Simulation summary

* cobalt aluminum oxide CoAlO3 (No. 148), (0001) face, 12.9 Å film: PBEsol electron affinity 5.10 eV